| compound | functional | remark | result |
|---|---|---|---|
| AlN (0001)A contacted by Ta₂C (0001), lattice match 2 | r2SCAN+rVV10 with HSE06 band edges | this method failed a lab check: a barrier's change between two metals on one substrate | electron barrier 2.39 eV; hole barrier 3.25 eV |
| CaO (100)/RbTmO₂ (101̄1) stack, lattice match 2 | r2SCAN+rVV10 with HSE06 band edges | 4f levels left out | valence offset (film less substrate) 1.25 eV; conduction offset (film less substrate) 1.44 eV |
| TiN contact on AlSb (001) | r2SCAN with HSE06 band edges | this method failed a lab check: a barrier's change between two contacts on one III–V crystal; this method failed a lab check: a barrier's change between two nitrides or other such compounds on Si or Ge | electron barrier 0.642 eV; hole barrier 0.929 eV |
| tetragonal YSi₂ (103) on V₂MoO₈ (100) | r2SCAN+rVV10 | - | shortest distance across 1.64 Å; interface dipole -2.01 eV |